DFT results

ScZrP2 (P4/mmm) by PBEsol -> formation energy -1.5 eV/atom
La4Ti3O12 (R-3), under biaxial strain of -2% in the (11-20) plane by PBEsol -> hole mass (harmonic mean over directions) 1.120 m_e, energy relative to the unstrained cell 9.801 meV/atom, mean in-plane stress, positive in tension -6.440 GPa
In3Ga2AlP6 (Pm), strained +6.75% in shear between [010] and [100] by PBEsol -> calculated band gap 0.9 eV
Al4SnSiSe2 (I-4) by HSE06 -> lattice constant a 5.829 Å, lattice constant c 11.80 Å, density 3.419 g/cm³, mean distance to the nearest neighbour 2.484 Å
molybdenum diselenide (P21/m) by OFR2 (remark: doubtful: the average over energy may be far from the value at the Fermi level itself, and can even change the other way) -> density of states within about 0.2 eV of the Fermi level 0.210 states/eV per atom
SnPSe (Pnna), -2% biaxial strain in the (001) plane by rev-vdW-DF2 -> volume 27 Å³/atom
LiH4PCO3 (P21/c), +2.4% uniaxial strain along [010] by r2SCAN+D3(BJ) -> longest distance from H to its first shell of neighbours 1.090 Å, mean transverse strain -0.894 %
Zr2O (P-3m1) by r2SCAN -> density of states within about 0.2 eV of the Fermi level 0.277 states/eV per atom, mean Fermi velocity 5.996 10⁵ m/s
Sn2HfGe3Se12 (P1) by r2SCAN -> mean electron effective mass 1.73 m_e
Lu6Se5 (C2/m), under biaxial strain of -1.6% in the (001) plane by PBEsol -> volume 22 Å³/atom
Sr6In2O (Fm-3m) by PBEsol -> lowest optical phonon at the zone centre (negative if imaginary) -37.56 cm⁻¹
TiRuNi3Co3 (Amm2) by PBEsol -> density of states within about 0.2 eV of the Fermi level 1.329 states/eV per atom, spin polarisation near the Fermi level -48.20 %, largest spin moment on one atom 1.505 μB
Hf2Pt2GaBi (P-4m2) by PET-OMat-S+D3(BJ) (machine-learned potential) (remark: without LO-TO splitting) -> highest zone-center phonon frequency 191 cm-1
C4H9NO4Se (Pc), 1.5 GPa by rVV10 -> volume 9 Å³/atom
PdGe2 (Cmce) by r2SCAN -> density of states within about 0.4 eV of the Fermi level 0.335 states/eV per atom
Zr6CAs (R-3) by r2SCAN+SOC -> formation energy -0.5 eV/atom
TiAlB4 (P6/mmm), +3% biaxial strain in the (11-20) plane by r2SCAN -> calculated band gap 0.0 eV
MgCu2ZnO4 (Pmm2) by r2SCAN+D3(BJ) -> formation energy -1.5 eV/atom
vanadium ditelluride (P-6m2), in the ferromagnetic phase by rev-vdW-DF2 -> density of states within about 0.2 eV of the Fermi level 0.398 states/eV per atom, spin polarisation near the Fermi level -28.55 %, largest spin moment on one atom 0.912 μB
CoPt6Sn (P4/mmm) by N12 -> volume 15 Å³/atom
Ag12NiIn3 (P4/mmm) by SevenNet-l3i5 (machine-learned potential) -> shear modulus (Hill average) 13.15 GPa, Young's modulus (Hill average) 37.55 GPa, elastic constant C11 105.4 GPa, elastic constant C12 76.64 GPa, elastic constant C13 80.18 GPa, elastic constant C33 100.2 GPa
rock-salt TaC (Fm-3m), -1.2% biaxial strain in the (111) plane by MS-B86bl -> density of states within about 0.2 eV of the Fermi level 0.294 states/eV per atom, mean Fermi velocity 10.07 10⁵ m/s, energy relative to the unstrained cell 6.705 meV/atom, mean in-plane stress, positive in tension -8.152 GPa
Ti2W5 (Fmmm) by PBEsol -> volume 16 Å³/atom
AuAg2Sn3 (P63/mmc), at the lattice parameters of AuCu2Sn3 by MS1 -> density of states within about 0.4 eV of the Fermi level 0.300 states/eV per atom
TaPt3 (Pm-3m), -1% biaxial strain in the (110) plane by HSE06 -> density of states within about 0.2 eV of the Fermi level 0.873 states/eV per atom, mean Fermi velocity 3.500 10⁵ m/s
ZrS2I2 (P-1), +1% biaxial strain in the (001) plane by rev-vdW-DF2 -> energy relative to the unstrained cell 1.062 meV/atom, mean in-plane stress, positive in tension 0.600 GPa
IrN2 (P21/c), -2.25% biaxial strain in the (100) plane, other dimensions held by PET-MAD-S 1.6 (machine-learned potential) -> energy relative to the unstrained cell 25.42 meV/atom, mean in-plane stress, positive in tension -20.71 GPa
HP1-silicon disulfide, strained +2.4% in shear between [010] and [100] by HSE06+D3 -> mean electron effective mass 0.64 m_e
ZnSnO2 (Imma) by r2SCAN+D3(BJ)-ATM -> volume 17 Å³/atom
Ti2MnIn (P4/mmm), at 8 GPa by PBEsol -> density of states within about 0.2 eV of the Fermi level 0.440 states/eV per atom, mean Fermi velocity 2.559 10⁵ m/s
C4H12F4O2S2Sn2 (P-1), at 3 GPa by r2SCAN+D3(BJ) -> calculated smallest direct gap 4.393 eV
Sc3IrZn2 (I4/mmm), I4/mmm ordering, 67% unlike pairs by r2SCAN -> formation energy -0.7 eV/atom